At the r2SCAN meta-GGA level, CdO6P3Tl [R3, no. 146] shows a formation energy of -1.6 eV per atom.

At the AM05 level, ordered LiSnBr0.5Cl2.5 [P1, no. 1] (remark: doubtful) shows an electron effective mass of 1.23 electron masses.

At the r2SCAN+D3(BJ) level, S2Sb [P2_1, no. 4] shows a volume of 24 Å³ per atom.

At the LAK level, Ir2Mg3 [P-3m1, no. 164] shows a calculated band gap of 0.0 eV.

According to DFT-LDA, HgSeSn [P3m1, no. 156] (remark: without LO-TO splitting) has a highest zone-center phonon of 137 cm⁻¹.

At the DFT (PBEsol) level, GeHfO4 [Pmmm, no. 47] (remark: doubtful: two programs disagree under PBEsol) shows a mean lattice thermal conductivity at 300 K of 8.316 W/(m K) and a mean lattice thermal conductivity at 300 K with a single isotope of each element of 8.363 W/(m K).

According to DFT (PBEsol), S4SnSr2 [P2_1/m, no. 11] has a formation energy of -1.4 eV per atom.

At the HSE06 hybrid DFT level, HLaS2 [P2_1/m, no. 11] shows a calculated smallest direct gap of 3.438 eV.

At the DFT (PBEsol) level, Cs2SrCaCl6 [Fm-3m] shows an electron effective mass of 0.39 electron masses.

At the DFT (PBEsol) level, GeInO3 [P-31m, no. 162] shows an electron effective mass of 0.23 electron masses.

According to r2SCAN+rVV10, ordered Sn0.4Ge0.6Se0.2Te0.8 [R3m, no. 160] (biaxially strained by -0.8% in the (11-20) plane) has an energy relative to the unstrained cell of 0.923 meV/atom and a mean in-plane stress, positive in tension of -0.671 GPa.

At the r2SCAN meta-GGA level, TiNbSi [P4/nmm] shows a formation energy of -0.6 eV per atom.

At the DFT-LDA level, AsO3Y [R3m, no. 160] shows a bulk modulus of 79 GPa.

According to PET-MAD-S 1.6 (machine-learned potential), BaBiFSr [P4/nmm, no. 129] has an elastic constant C44 of 12.21 GPa, a Poisson's ratio (Hill average) of 0.296, a longitudinal speed of sound in a polycrystal of 2.849 km/s, a transverse speed of sound in a polycrystal of 1.535 km/s and an elastic Debye temperature of 159.3 K.

At the DFT (PBEsol) level, ordered Cs0.25Rb0.75HSe [P1, no. 1] (-1% uniaxial deformation along [100]) shows a lowest optical phonon at the zone centre (negative if imaginary) of 21.84 cm⁻¹, a mean electronic relative permittivity of 3.217 and a long-wavelength refractive index (mean over directions) of 1.794.

According to HSE06 hybrid DFT, CuPd2Zn5 [I4/mmm, no. 139] has a density of states within about 0.2 eV of the Fermi level of 0.253 states/eV per atom.